First-principles data

1. Y2Bi2O7 (space group Cm): r²SCAN formation energy -2.32 eV per atom
2. triclinic Br<sub>3</sub>V (space group #2): r²SCAN+U+rVV10 formation energy -1.05 eV per atom [measured: Br3V (R-3): formation enthalpy = -107 kcal/mol (298 K)]
3. cubic ordered Ba<sub>0.25</sub>Sr<sub>0.75</sub>O (space group #221): r²SCAN formation energy -2.88 eV per atom
4. hardystonite (Ca<sub>2</sub>O<sub>7</sub>Si<sub>2</sub>Zn): r²SCAN formation energy -3.00 eV per atom
5. orthorhombic CrS<sub>3</sub>Th (space group #62): r²SCAN formation energy -1.75 eV per atom
6. MnInTeO6 (space group Pc): r²SCAN+U formation energy -1.64 eV per atom
7. orthorhombic GeNiS (space group #29): r²SCAN formation energy -0.41 eV per atom
8. Ba2SiO4 (space group Pnma): r²SCAN formation energy -3.16 eV per atom [measured: formation enthalpy = -2287.8 kJ/mol (298 K)]
9. YBi(AsO4)2 (space group I-4m2): r²SCAN formation energy -2.01 eV per atom
10. 2H-CuGaO<sub>2</sub> (space group #194): r²SCAN formation energy -1.51 eV per atom
11. orthorhombic Cl<sub>5</sub>K<sub>2</sub>Pr (space group #62): r²SCAN+rVV10 formation energy -2.57 eV per atom
12. tetragonal Ca<sub>2</sub>CoO<sub>7</sub>Si<sub>2</sub> (space group #113): r²SCAN+U formation energy -3.00 eV per atom
13. triclinic BLi<sub>2</sub>NaO<sub>8</sub>P<sub>2</sub> (space group #2): r²SCAN formation energy -2.53 eV per atom
14. tetragonal Ca<sub>3</sub>N<sub>2</sub>OZn (space group #123): r²SCAN formation energy -1.53 eV per atom
15. cubic In<sub>2</sub>O<sub>7</sub>Ru<sub>2</sub> (space group #227): r²SCAN formation energy -1.44 eV per atom
16. In4Se3S (space group P63mc): r²SCAN+rVV10 formation energy -0.66 eV per atom